{"compound": "ScInAlN3", "space_group": "P3m1, trigonal", "system": "under uniaxial strain of -2.25% in the [1-100] direction", "method": "r²SCAN", "remark": "without LO-TO splitting", "highest optical phonon frequency at Γ [cm^-1]": 696}
{"compound": "B7N5P2", "space_group": "I-4m2", "system": "at 5 GPa", "method": "GGA-PBEsol", "remark": "without LO-TO splitting", "highest optical phonon frequency at Γ [cm^-1]": 1133}
{"compound": "Li2TeIBr5", "space_group": "Cm, monoclinic", "method": "SCAN", "remark": "doubtful: it includes the strain energy of another functional's geometry", "mixing enthalpy with respect to P-31m Li2TeI6 and P-31m Li2TeBr6 [meV/atom]": 2.804}
{"compound": "Mg3Cd2O5", "space_group": "C2/m, monoclinic", "system": "fixed Mg3Zn2O5 cell", "method": "r²SCAN", "mean distance to the closest neighbouring atom [Å]": 2.062, "⟨d_NN⟩ (Cd site, 6-fold coordination) [Å]": 2.212}
{"compound": "SrAu2Al3", "space_group": "P6/mmm", "method": "HSE", "computed band-gap energy [eV]": 0.00}
{"compound": "NaIrS2", "space_group": "R3m, rhombohedral", "method": "PET-MAD-S 1.6 (machine-learned potential)", "remark": "without LO-TO splitting", "highest optical phonon frequency at Γ [cm^-1]": 329}
{"compound": "LiCo2GaSe4", "space_group": "I-42m, tetragonal", "method": "GGA-PBEsol", "mean atomic volume [A^3/atom]": 20.8}
{"compound": "Y2ScInN4", "space_group": "Cmmm", "system": "-1% uniaxial strain along [010]", "method": "RS-DDH", "computed lowest direct band-gap energy E_dir [eV]": 1.588}
{"compound": "SrIrPdGa2", "space_group": "I-4m2, tetragonal", "method": "GGA-PBEsol", "intrinsic resistivity at 300 K [μΩ-cm]": 19.7}
{"compound": "Zn3N2", "space_group": "R-3c, rhombohedral", "method": "r²SCAN", "mass density [g/cm³]": 6.618, "mean distance to the closest neighbouring atom [Å]": 2.012, "cell parameter a [Å]": 5.268, "c lattice constant [Å]": 14.04, "⟨d_NN⟩ (Zn site, 4-fold coordination) [Å]": 2.110, "experimental value": "Zn3N2 (cubic D5_3 type, Ia-3): density = 6.22 g/cm³"}
{"compound": "CaMgSi2N4", "space_group": "I-4, tetragonal", "method": "PBEsol+U", "ε_∞ (isotropic average)": 4.862, "directionally averaged long-wavelength refractive index": 2.205, "birefringence (n_e − n_o)": 0.036}
{"compound": "ScIr2In", "space_group": "Fm-3m, cubic", "method": "WC+SOC", "density of electronic states g(E) within roughly 0.2 eV on either side of the Fermi level [states/eV per atom]": 0.220, "average electron speed at the Fermi level [10⁵ m/s]": 3.721}